Calculated properties

## Al₆CoCu₂Mn₃ (space group No. 123), at 20 GPa
DFT (PBEsol) results
DOS within ~0.4 eV of E_F: 0.507 states/eV per atom
spin polarization P close to the Fermi level: -44.61 %
maximum site-projected spin moment: 1.692 Bohr magnetons

## AsCu₃P (space group No. 187)
optB88-vdW results
cell volume per atom: 18.0 Å^3/atom

## BST50 (space group No. 123)
rigid-ion Morse (force field) results
remark: doubtful
total energy with respect to the Amm2-ordered phase: 2.657 meV/atom

## NbO₆Sr₂Ti (space group No. 123), at 2 GPa
DFT (PBEsol) results
change in cell volume: -1.045 %